At the ωB97M-V/SMD//B3LYP-D4 level, TS2 for cleavage of the Zr–O bond of the ZrO2 model cluster Zr(OH)3-OZr(OH)3 by HF in water (6 further explicit waters, etchant at 1 mol/L, a path on which the metal first binds the new group; at this point: 2 H transfers) shows a Zr–O(leaving group) Wiberg bond index of 0.57, an intrinsic atomic orbital partial charge on the central zirconium atom of 1.75 e and an IAO atomic charge on the departing O atom of -0.85 e.
According to r²SCAN + T-matrix and Boltzmann transport, Sn substituting for Te (Sn(Te)) in zinc telluride in F-43m (charge -2, no free-carrier scattering, 1e20 defects/cm³) (remark: this method missed its lab check on dopants that give free carriers; the change in the bonds probably reaches beyond the atoms calculated) has an average mass-only phonon-defect scattering rate at 0.5 THz of 0.00044 ns⁻¹, an average mass-only phonon-defect scattering rate at 1 THz of 0.011 ns⁻¹, an average mass-only phonon-defect scattering rate at 1.5 THz of 0.12 ns⁻¹ and an average mass-only phonon-defect scattering rate at 2 THz of 0.18 ns⁻¹.
At the r²SCAN on HSE06 geometries level, O on N's site next to Y on Al's site in wurtzite AlN in P63mc (charge 0, spin 1/2, about C1 symmetry, nucleus: O with 3 Al at 1.83 to 2.01 Å and 1 Y at 2.22 Å, part of the defect, 2.01 Å from the atom with the most spin) (remark: this charge is never the stable one; in a test radical the isotropic part was over 25% off the all-electron value) shows a ¹⁷O isotropic hyperfine coupling constant of -91.9 MHz and a ¹⁷O anisotropic HFCC A_aniso (A∥ = A_iso + 2A_aniso) of -8.00 MHz.
At the r²SCAN+rVV10 level, the etch step *InCl2 + Cl2(g) → *InCl2-Cl + Cl (on 1 As) (Cl2 splitting its Cl-Cl bond; once the site has reacted with 2 Cl2) on bare InAs(110) (1.57 nm² cell) (remark: not checked against measurements) shows a reactant adsorption energy before reaction (negative means binding) of -0.64 eV and a net energy change ΔE from infinitely separated reactants to the lowest-energy product structure found for the same dissociation (whether or not bonded as in the equation) of -2.61 eV.
According to PBEsol on r²SCAN geometries, interstitially incorporated Ir in amorphous Y2O3 (charge +3, Fermi level at mid-gap, mean over cells' lowest sites) (remark: not checked against measurements; a learned potential made the glass; the glass settled further in some cells) has a solution energy with respect to elemental bulk Ir of 2.87 eV and a solution energy relative to a free iridium atom of -5.50 eV.
According to harmonic transition-state theory on r²SCAN+rVV10//rev-vdW-DF2, the formation of (CH3)3CNH* and H* from (CH3)3CNH2* on the Mo(110) slab with EtCp preadsorbed at a surface density of 2.3 nm⁻² (1.75 nm² cell) (remark: the same calculation in rev-vdW-DF2 missed its lab check on clean surfaces' barriers; any barrier to entering the layer is left out; may be too fast, as any rise to the separated fragments isn't counted) has a base-10 logarithm of the reaction probability per incident gas molecule at 300 °C, if not blocked by the layer of -3.6.
According to r²SCAN + T-matrix and Boltzmann transport, interstitial Mn in 3C-SiC in F-43m (charge +1, no free-carrier scattering, 1e20 defects/cm³) (remark: this method missed its lab check on dopants that give free carriers; the defect's scattering is probably a little low) has a ⟨τph-def⁻¹⟩ at 2 THz (IFC perturbation only) of 0.041 ns⁻¹, a ⟨τph-def⁻¹⟩ at 3 THz (IFC perturbation only) of 0.24 ns⁻¹, a ⟨τph-def⁻¹⟩ at 4 THz (IFC perturbation only) of 0.91 ns⁻¹, a ⟨τph-def⁻¹⟩ at 6 THz (IFC perturbation only) of 6.7 ns⁻¹, a ⟨τph-def⁻¹⟩ at 8 THz (IFC perturbation only) of 76 ns⁻¹ and a ⟨τph-def⁻¹⟩ at 12 THz (IFC perturbation only) of 120 ns⁻¹.
At the r²SCAN+rVV10 level, the band of the antisymmetric Si-H stretch of SiH2 bonded to two Ge (one mode per cell) at the reacting site before the step SiH2* → SiH* + H* (bridging neighbouring atoms of two dimers in one row (Ge and Ge)) on otherwise clean Si(001)-2×1, with its top layer of Ge (2.4 nm² cell) (remark: not checked against measurements) shows an infrared band strength per cell for out-of-plane polarisation of 36 km/mol.
According to rev-vdW-DF2, the reaction Mo(C6H6)2(NH3)* → Mo(C6H6)(NH3)* + C6H6* on Mo/N-terminated β-Mo2N(001) (remark: this method puts whole depositions too far uphill; an adsorbate's ring lies on the surface, and has nearly left its metal; close to its periodic image, so may depend on the cell's size) has a ΔrE for separately adsorbed species of -0.44 eV.
According to HSE06 on r²SCAN geometries, an O atom (bonded to 2 In and 2 Zn at 1.90 to 2.29 Å) in amorphous In-Ga-Zn-O (In:Ga:Zn = 1:1:2) (defect-free, quenched sample 8) (remark: such values missed their lab check; a learned potential made the glass) has a NQCC C_Q for ¹⁷O of 2.17 MHz.
According to r²SCAN+rVV10, Y substituting for Zn at the 180° domain wall on (21-30) in wurtzite ZnO (an IDB* with a kink every 2½ cells, whose step moves those kinks, charge +1, one defect per 89 Å² of wall) (remark: not checked against measurements) has a domain-wall motion barrier without the defect, for the same wall area of 0.491 eV.
According to HSE06 on r²SCAN geometries, an O atom (bonded to 2 Ga and 1 Zn at 1.81 to 2.02 Å) in amorphous Ga-Zn oxide (Ga:Zn = 5:1) (defect-free, quenched sample 4) (remark: such values missed their lab check; a learned potential made the glass) has a NQCC C_Q for ¹⁷O of 5.45 MHz.
According to DFT (r2SCAN), a freestanding [2-1-10]-oriented nanowire, 0.6 nm in diameter, of Al3Ir in P6_3/mmc (8 atoms per repeat, as Al6Ir2) has an average bond length change upon relaxation from the ideal cut of -1.4 % and a greatest width of the nanowire between atomic centres of 4.8 angstrom.
At the LAK on r²SCAN geometries level, an O atom (bonded to 4 In; 3.85 Å from the defect) at an O vacancy holding one H (charge +1; as H on metal; the missing O was bonded to 3 In and 1 Zn; nearest metals In at 2.0 Å, Zn at 2.3 Å, In at 2.4 Å, In at 2.5 Å and Zn at 2.8 Å) in amorphous In-Ga-Zn-O (In:Ga:Zn = 2:1:3) (remark: such values missed their lab check; a learned potential made the glass) shows a NQCC C_Q for ¹⁷O of -2.34 MHz.
At the DFT (PBEsol) level, the band of the bend of OH bonded to two Hf (the lower in wavenumber of 2 such; 3 modes per cell) at the reacting site before the step O-H* + O-MoO2Cl* → (O)2MoO2* + HCl (earlier: MoO2Cl2 binds at O-H and loses Cl as HCl) on hydroxylated monoclinic HfO2(001), with 7.6 bridging OH per nm² (1.1 nm² cell) (remark: not checked against measurements) shows an infrared band strength per cell for out-of-plane polarisation of 6.8 km/mol.
According to harmonic transition-state theory on RPBE//rev-vdW-DF2, Mo(PF3)3* → Mo(PF3)2* + PF3* on the Mo/Si-terminated tetragonal MoSi2(110) surface (remark: a ligand is bound by another atom than usual; no saddle, and the path may rise further) has a log10(kf/s⁻¹) at 200 °C of 12.4, a log10(kf/s⁻¹) at 300 °C of 12.5, a log10(kf/s⁻¹) at 400 °C of 12.5 and a log10 of the backward rate constant in site⁻¹ s⁻¹ at 300 °C and unit coverages of 11.6.
According to DFT (r2SCAN), a Ge dangling bond (backed by three Si) with added F near the interface of SiO2 on relaxed Si0.75Ge0.25(001) (0.6 Å into the Si0.75Ge0.25 from interface 2) (remark: one site in one model; the site was built around H, so may be tight; a lower structure may be missing; not checked against measurements) has an energy gain on capture of a free F atom (positive if bound) without change of the charge state 0 of 4.67 eV, a binding energy with respect to free atomic fluorine (positive if favorable) for a Fermi level at the Si0.75Ge0.25 valence band edge of 4.67 eV, a binding energy relative to an isolated F atom with the Fermi level at midgap of Si0.75Ge0.25 (positive = bound) of 4.67 eV and an energy cost of removing the bound F as a free atom with EF at the conduction band edge of Si0.75Ge0.25 of 4.46 eV.
According to r²SCAN+rVV10, an O atom (in CH2O; bonded to C, and to 2 Rh of the surface) of the adsorbed product of the step OMe* → H2C=O* + H* (earlier: OMe is adsorbed alone) on bare Rh(111) (coverage 1.01 per nm²) (remark: the product may have lower forms) has an O-C bond distance of 1.38 angstrom, an adsorbate–substrate bond distance d(O–Rh) of 2.14 angstrom and a z − z(top heavy atom of the adsorbate-free surface) of 1.7 angstrom.
According to DFT (r2SCAN), an O atom (bonded to 1 In, 1 Ga and 1 Zn; 2.76 Å from the defect) at an O vacancy with one H 3.6 Å away (charge -1; as H on metal; the missing O was bonded to 2 In and 1 Ga; the metals nearest to the vacant site are Zn at 1.5 Å, In at 1.9 Å, Zn at 2.1 Å, Zn at 2.6 Å and Ga at 3.0 Å) in a-InGaZnO4 cooled at a rate of 270 × 10¹² K/s (remark: such values missed their lab check; a learned potential made the glass; metals trap two of the electrons, and in HSE06 such forms are almost never as stable as charge +1; includes a lasting rearrangement of the glass) has a NQCC C_Q for ¹⁷O of 6.18 MHz and an electric field gradient asymmetry parameter of 0.07.
According to DFT-LDA, polar orthorhombic (Pca21) HfO2 with Ti on 12.5% of the cation sites ((111) film at +2% biaxial strain, one quasi-random Hf28Ti4O64 cell, uniform polarization reversal with the polar and spacer layers swapping roles) (remark: not checked against measurements) has a barrier height for polarization switching of 63.4 meV per formula unit, an energy of the polarization-reversed state with respect to the starting state, for a fixed dopant arrangement of -1.3 meV per formula unit and a Ps = ΔP/2 along the c axis of 49.0 μC/cm2.
At the ωB97X-D3(BJ) level, gas-phase N2H4 activation by Ru(CH2CHCH2)2 through oxidative addition to yield Ru(CH2CHCH2)2(NH2)2 (remark: spin-contaminated) shows a TS entropy at 298 K and 1 bar relative to separated reactants (singlet pathway, step 2 of 2) of -180.4 J/(mol K) and a zero-point correction to the barrier measured from the separated reactants for step 2 of 2 on the singlet pathway of 0.9 kJ/mol.
According to r²SCAN+rVV10, one NH3 molecule in amorphous Si52N56H16 (a model of Si-rich SiN:H at 13 at.% H concentration) (at one cell's lowest site, centred 2.41 Å from the nearest atom of the undisturbed glass, closest contact H to H 2.11 Å, at rest) (remark: the glass is a bond-switching model; for the intact gas, which may also react with the glass) has a maximum guest harmonic frequency in the frozen-host approximation of 3560 cm^-1, a rigid-host harmonic frequency ω of guest mode 2 (in descending order of frequency) of 3530 cm^-1, a harmonic wavenumber ν̃ of the 3rd highest guest mode in a rigid glass matrix of 3410 cm^-1, a 4th highest guest harmonic frequency in the frozen-host approximation of 1630 cm^-1, a 5th highest guest harmonic frequency in the frozen-host approximation of 1610 cm^-1 and a 6th highest guest harmonic frequency in the frozen-host approximation of 1070 cm^-1.
At the HSE06 on r²SCAN geometries level, an O atom (bonded to 2 In and 1 Ga; 3.71 Å from the defect) at an O vacancy holding one H (charge -1; as H on metal; the missing O was bonded to 2 In and 1 Ga; nearest metals Ga at 1.9 Å, In at 2.2 Å, In at 2.3 Å, In at 3.0 Å and In at 3.6 Å) in amorphous In-Ga-O with In:Ga = 2:1 (remark: such values missed their lab check; a learned potential made the glass; it may ionize in a larger cell; metals trap two of the electrons, and in HSE06 such forms are almost never as stable as charge +1; includes a lasting rearrangement of the glass) shows a NQCC C_Q for ¹⁷O of 4.77 MHz.
At the ωB97X-D3(BJ) level, the gas-phase silylation reaction Hf(N(CH3)2)4 + SiH2Cl2 → Hf(N(CH3)2)3(SiHCl2) + HN(CH3)2 shows a reaction entropy ΔSr (298 K, 1 bar) of -2.0 J/(mol K) and a ZPE contribution to the enthalpy of reaction of 13.1 kJ/mol.
According to rev-vdW-DF2, cleavage of H from cyclo[CCHCHCHCH]*, yielding cyclo[CCCHCHCH]* and H*, on the (101) facet of Al/Cu-terminated θ-CuAl2 has a C-H bond length in the transition state (breaking bond) of 1.67 angstrom, an abs(ν_imag) at the TS, rigid slab of 725 cm^-1, a net charge on the adsorbate at the saddle point (Bader partitioning) of -1.96 e and a zero-point vibrational energy correction to the forward reaction barrier of -0.19 eV.
At the HSE06 + one-dimensional multiphonon theory level, Ru substituting for Ti (Ru(Ti)) in rutile titania (net spin 3 μB at charge +1 and 2 μB at charge 0, in a metastable form at charge +1) (remark: depends on the cell's size; from an extrapolated curve; other routes probably dominate; depends on where the coupling is taken; such values missed their lab check badly, and real capture can be far faster) shows a direct non-radiative multiphonon capture cross-section for electrons at 300 K, defect initially in charge state +1 of 1.7e-19 cm², a direct non-radiative multiphonon capture cross-section for electrons at 150 K, defect initially in charge state +1 of 9e-20 cm², a direct non-radiative multiphonon capture cross-section for electrons at 450 K, defect initially in charge state +1 of 4e-19 cm², an electron trapping coefficient at 300 K via direct multiphonon emission, trap charge state +1 prior to capture of 2.2e-12 cm³/s and an Ea of the electron capture cross section around 300 K, defect initially in charge state +1 of 0.04 eV.
According to r²SCAN+rVV10, a freestanding (-111)-oriented monoclinic HfO2 (P21/c) thin film with a thickness of 6 cation layers (with 2 H2O taken up on each face, doped with 1 Si for Hf per 44 Å² cell, dopants in the middle layers) (remark: not checked against measurements; sensitive to the arrangement of H) has an unsigned change in vacuum-level step relative to the undoped film of 0.06 eV.
According to r²SCAN with half a core hole, an O atom (neighbours Ga at 1.84 Å (which has 5 O), Zn at 1.97 Å (4 O), In at 2.06 Å (5 O)) in amorphous In-Ga-Zn-O (In:Ga:Zn = 2:3:1) (defect-free, quenched sample 8, 1 eV broadening, energy scale calibrated to ZnO's measured peak) (remark: not checked against measurements; a learned potential made the glass) has a X-ray absorption cross-section σ at O K-edge peak 1 of 5 of 1.08 Mb, an O K-edge absorption cross section at the 2nd of 5 peaks of 0.93 Mb, an O K-edge XAS peak height (absolute cross section, 3rd of 5 peaks) of 0.51 Mb, a cross section at the 4th of 5 maxima in the O K-edge XANES of 0.49 Mb and a cross section at the 5th of 5 maxima in the O K-edge XANES of 0.49 Mb.
According to r²SCAN+rVV10//rev-vdW-DF2, the reaction AlCl3* → AlCl2* + Cl* on Al-terminated γ-TiAl(110) precovered with 8.8 CH3 per nm² (1.37 nm² cell) (remark: the same calculation in rev-vdW-DF2 missed its lab check on clean surfaces' barriers; the surface itself rearranges; the layer rearranges into a lower form than its reference; the layer has a lower arrangement that the search missed; counts from the reactant's rearranged layer; the search may have missed a lower arrangement of the layer; may include a further rebuilding of the surface; the layer is metastable; no saddle, and the path may rise further; the slab's lower magnetic state isn't used) has an activation energy along the proposed path, from the adsorbed reactant of 0.10 eV.
At the DFT (r2SCAN) level, Ti2AlN in P6_3/mmc (MAX-phase structure) shows a Bader charge of Al on the site beside 6 Ti and 6 Al of -0.80 e, a QTAIM atomic charge of Ti surrounded by 3 N of 1.33 e and a QTAIM atomic charge of N surrounded by 6 Ti of -1.87 e.
At the LAK with a full core hole on r²SCAN geometries level, an O atom (neighbours Ga at 1.78 Å (which has 3 O), Zn at 1.94 Å (4 O), Zn at 2.05 Å (4 O); 2.56 Å from the defect) at an O vacancy (charge +2; the missing O was bonded to 1 Ga and 2 Zn; nearest metals Zn at 2.1 Å, Zn at 2.1 Å, Ga at 2.5 Å, Zn at 2.9 Å and Zn at 3.3 Å) in amorphous Ga-Zn-O with Ga:Zn = 1:2 (1 eV broadening, energy scale calibrated to ZnO's measured peak) (remark: not checked against measurements; a learned potential made the glass; includes a lasting rearrangement of the glass) shows a X-ray absorption cross-section σ at O K-edge peak 1 of 3 of 1.02 Mb, an O K-edge absorption cross section at the 2nd of 3 peaks of 0.87 Mb and an O K-edge XAS peak height (absolute cross section, 3rd of 3 peaks) of 0.62 Mb.
At the DFT (r2SCAN) level, a Si dangling bond (backed by three Si, a centre of the Pb family) with added O near the interface of interface model 3 of SiO2 on Si(001) (0.9 Å into the Si from interface 1) (remark: one site in one model; one charge is only metastable; a lower structure may be missing; the passivant also bonds to other atoms; includes a wider rearrangement of the stack; its rebonding leaves an atom further out short of a bond; the same calculation in HSE06 missed its lab check) shows an Et − Ev (0/-1), Si of 0.92 eV.